DFT results

Ca1 Pt6 Sc5 (space group Cmmm) by r²SCAN => ΔEf -1.24 eV atom⁻¹
Ca1 Np1 O8 Zr2 (space group Cmmm) by r²SCAN => ΔEf -3.42 eV atom⁻¹
Cu1 O10 Te2 V2 (space group P-1) by r²SCAN => ΔEf -1.70 eV atom⁻¹
C12H12N2Te2 (space group P-1) by r2SCAN+rVV10 => ΔEf 0.04 eV atom⁻¹
BaFeNpO5 (space group C2/c) by r2SCAN+U => ΔEf -2.84 eV atom⁻¹
Ga1 Ni1 Pd1 Sc1 (space group F-43m) by r²SCAN => ΔEf -0.69 eV atom⁻¹
Am2 Np1 O6 (space group P-3m1) by r²SCAN => ΔEf -3.32 eV atom⁻¹
Ga2 In1 La1 Pd2 (space group P-3m1) by r²SCAN => ΔEf -0.73 eV atom⁻¹